Calculations on As-doped 3C-SiC (F-43m) with 6.25% of the C sites substituted (3.0×10²¹ cm⁻³) (periodically doped with neutral impurities, r2SCAN cell parameters from before doping, excluding SOC) with r²SCAN (remark: not checked against measurements) yield a shift of the valence band edge on doping (aligned at the host's cores) of 0.136 eV, a spectral weight kept by the valence band edge of 84 %, a share of the valence band edge on As of 14 %, a shift of the conduction band edge on doping (aligned at the host's cores) of -0.200 eV, a spectral weight kept by the conduction band edge of 98 % and a share of the conduction band edge on As of 4.0 %. Calculations on the Br$_2$-induced oxidation in water of the Ga–As linkage in a GaCl$_2$(H$_2$O)–AsH$_2$ cluster representing GaAs (multistep oxidation in 1 M etchant with 3 extra explicit solvent waters) with LC-ωPBE-D3(BJ)/SMD//B3LYP-D4 (remark: this method missed its lab check; includes the metal's uptake of water; the metal may hold too few waters) yield a Gibbs energy of the product complex relative to the separated reactants (25 °C) of -207.7 kJ/mol. With HISS, we obtain for V_O with NH added, near the amorphous Al$_2$O$_3$/amorphous InGaZn$_4$O$_7$ interface (in the amorphous Al$_2$O$_3$, 0.1 Å away from interface 1) (remark: one site in one model; a nearby site is lower; a lower state of another sort isn't counted; a lower structure may be missing; includes a wider rearrangement of the stack; not checked against measurements) a passivation reaction energy (negative if exothermic) exchanging atoms with N2 molecules and H2 molecules (Fermi level at mid-gap of amorphous InGaZn4O7) of 0.52 eV and a passivation reaction energy (negative if exothermic) from NH3, releasing H2 (Fermi level at mid-gap of amorphous InGaZn4O7) of 1.75 eV. With PBEsol on HSE06 geometries, we obtain for Ti on Hf's site (charge 0; 0.4 Å into the amorphous HfO2 from the interface; nearest its centre are Ti at 0.0 Å, O at 1.8 Å and O at 1.9 Å) in a stack of amorphous HfO$_2$ film on amorphous SiO$_2$ (remark: atoms' shifts narrowly missed their lab check; one small model of the interface) an initial-state Hf 4f binding-energy shift caused by the defect (one atom 3.0 Å from the defect's centre) of -0.01 eV, an initial-state O 1s binding-energy shift caused by the defect (one atom 3.0 Å from the defect's centre) of -0.91 eV, an initial-state Hf 4f binding-energy shift caused by the defect (one atom 3.1 Å from the defect's centre) of 0.06 eV, an initial-state Si 2p binding-energy shift caused by the defect (one atom 3.1 Å from the defect's centre) of -0.21 eV, an initial-state O 1s binding-energy shift caused by the defect (one atom 3.4 Å from the defect's centre) of 0.45 eV and an initial-state Si 2p binding-energy shift caused by the defect (mean over 2 atoms 3.4 Å from the defect's centre) of -0.10 eV. With r²SCAN, we obtain for the point defect Pd$_\text{Si}$ in low quartz (silicon dioxide) (N↑ − N↓ equivalent to 1 μB at q = -1 and 0 μB at q = -2, higher-lying local minimum at q = -1) (remark: a lower state was found; this method missed its lab check) a transition level above valence band (-1/-2) of 4.28 eV and a transition level below conduction band (-1/-2) of 2.33 eV. Calculations on an In atom (bonded to 4 O and 1 H; to 4 O without the defect; 1.92 Å from the defect) at interstitial H (charge -1; as H on metal; nearest metals In at 1.8 Å, In at 1.9 Å, Zn at 2.6 Å, Ga at 2.8 Å and In at 3.4 Å) in low-density amorphous InGaZnO$_4$ (5.24 g/cm³) with r²SCAN (remark: such values missed their lab check, which had only other elements; a learned potential made the glass; usually not the lowest form at this charge; includes a lasting rearrangement of the glass) yield a quadrupole coupling C_Q of ¹¹⁵In of 205 MHz and a field-gradient asymmetry η of 0.34. Calculations on the aqueous oxidation of the Si-Si bond of SiH(OH)-SiH2 in the ring SiH(OH)(SiH2)4 (a cluster model of amorphous silicon) by peracetic acid (multistep oxidation in 1 M etchant with 3 extra explicit solvent waters) with PBE0-D3(BJ)/SMD//B3LYP-D4 (remark: this method missed its lab check) yield a Gibbs energy of the reactant complex relative to the separated reactants (25 °C) of 18.1 kJ/mol, a Gibbs energy of the first transition state relative to the separated reactants (Si-O forms, 25 °C) of 75.9 kJ/mol, a Gibbs energy of the intermediate relative to the separated reactants (adduct, 25 °C) of 61.6 kJ/mol, a Gibbs energy of the second transition state relative to the separated reactants (Si-O forms, Si-Si breaks and O-O breaks, 25 °C) of 69.1 kJ/mol and a Gibbs energy of the product complex relative to the separated reactants (25 °C) of -489.3 kJ/mol. With HSE06 ΔSCF on r²SCAN+rVV10 geometries, we obtain for a C atom (bonded to H, 2 C and Ru; C-C 1.41 to 1.42 Å, C-Ru 2.24 Å; one of 6 alike) of gaseous (benzene)(1,3-cyclohexadiene)ruthenium (Ru(C6H6)(chd)) (one molecule in free space) (remark: its lab check passed, but lacked some of these elements) a core-level C 1s binding energy (from the vacuum level, calibrated to one measured line) of 290.40 eV and a core-level C 1s binding-energy shift (relative to C bonded to 4 H in gaseous CH4) of -0.44 eV.